orthorhombic CaCuSn [Imm2], geometry optimized at the r²SCAN level, axis convention a < c < b | r2SCAN with spin–orbit coupling | ρ₀λ product along a (constant mean free path approximation): 16.3 ×10⁻¹⁶ Ω m² | product of bulk resistivity and electron mean free path for current along b, with constant mean free path: 43.3 ×10⁻¹⁶ Ω m² | c-axis ρ₀λ figure of merit in the constant-mean-free-path approximation: 38.7 ×10⁻¹⁶ Ω m² | product of bulk resistivity and electron mean free path ρ_0λ (constant λ, conductivity averaged over directions): 27.2 ×10⁻¹⁶ Ω m²
orthorhombic Nb5B6 [Cmmm], with b the longer of the a and b axes | PBEsol (remark: not checked against measurements) | ρ₀λ product along a (constant mean free path approximation): 11.4 ×10⁻¹⁶ Ω m² | product of bulk resistivity and electron mean free path for current along b, with constant mean free path: 12.1 ×10⁻¹⁶ Ω m² | c-axis ρ₀λ figure of merit in the constant-mean-free-path approximation: 13.7 ×10⁻¹⁶ Ω m² | orientation-averaged ρ₀λ figure of merit in the constant-mean-free-path approximation: 12.3 ×10⁻¹⁶ Ω m²